Crystal	Symmetry	Theory	Energy of mixing from ZnSe and HgSe in the P63mc structure [meV/atom]
ordered Zn0.5Hg0.5Se	Cm	PBE0	18.08